First-principles data

compound & symmetry & system & method & remark & result \\
\hline
NiSi2 & Fm-3m & dissolved Rh, rich limits set by the pure elements or spontaneous vacancies, ignoring other compounds & RPBE on r²SCAN geometries & the same calculation in r2SCAN missed its lab check; may not be converged with the cell's size; this route is in doubt & equilibrium activation energy of diffusion by Si vacancies, from its most stable site (Ni-rich) 1.64 eV; equilibrium activation energy of diffusion by Si vacancies, from its most stable site (Si-rich) 2.90 eV \\
TiSi$_{2}$ & Cmcm & Bi impurity, chemical potentials bounded by the elemental phases or spontaneous vacancy formation, competing compounds not considered & optB86b-vdW on r²SCAN geometries & the same calculation in r2SCAN missed its lab check & equilibrium activation energy of diffusion by Si vacancies, from its most stable site (Ti-rich) 0.21 eV; equilibrium activation energy of diffusion by Si vacancies, from its most stable site (Si-rich) 1.06 eV \\